{"formula": "LiTiB4", "sg": "P6/mmm", "case": "(0001) surface", "xc": "r²SCAN", "surface energy [J m⁻²]": 0.91}
{"formula": "Pd5Zn2In2", "sg": "P-3m1", "case": "(0001) surface", "xc": "r²SCAN", "surface energy [J m⁻²]": 0.94}
{"formula": "SrPbHg6Ti8O24", "sg": "R-3", "case": "(10-11) surface", "xc": "r²SCAN", "surface energy [J m⁻²]": 0.95}
{"formula": "LaY2C4", "sg": "C2/m", "case": "(001) surface", "xc": "r2SCAN+rVV10", "surface energy [J m⁻²]": 1.03}
{"formula": "trifluoramine(100)", "sg": "P2_13", "xc": "r2SCAN+rVV10", "surface energy [J m⁻²]": 0.06}
{"formula": "Ti2PbSrTl4S8(110)", "sg": "P2", "xc": "r2SCAN+rVV10", "surface energy [J m⁻²]": 0.31}
{"formula": "UPb6O12(10-11)", "sg": "R3", "xc": "r²SCAN", "surface energy [J m⁻²]": 0.38}
{"formula": "Zn2HgCs2GeTe6(001)", "sg": "C2/c", "xc": "r²SCAN", "surface energy [J m⁻²]": 0.15}
{"formula": "Ti2CaO5(113)", "sg": "Cmcm", "xc": "r²SCAN", "surface energy [J m⁻²]": 1.00}
{"formula": "(C2H6)(CH4)(HCl)2(PBrF2)", "sg": "P1", "case": "(120) surface", "xc": "r2SCAN+rVV10", "remark": "perhaps lowered by a distortion", "surface energy [J m⁻²]": 0.09}
{"formula": "SnPb2GeTe4(010)", "sg": "Cm", "xc": "r²SCAN", "surface energy [J m⁻²]": 0.30}
{"formula": "Co3P", "sg": "Pnma", "case": "(201) surface", "xc": "r²SCAN", "surface energy [J m⁻²]": 1.71}
{"formula": "Bi2Ti2O7", "sg": "P21", "case": "(001) surface", "xc": "r²SCAN", "surface energy [J m⁻²]": 0.54}
{"formula": "tetragonal Mo2B", "sg": "I4/mcm", "case": "(321) surface", "xc": "r²SCAN", "surface energy [J m⁻²]": 3.27}
{"formula": "FeBa2SbO6(110)", "sg": "Fm-3m", "xc": "r2SCAN+U", "surface energy [J m⁻²]": 1.31}
{"formula": "ZnSi2PN5(20-1)", "sg": "P2_1", "xc": "r²SCAN", "remark": "may be polar", "surface energy [J m⁻²]": 1.63}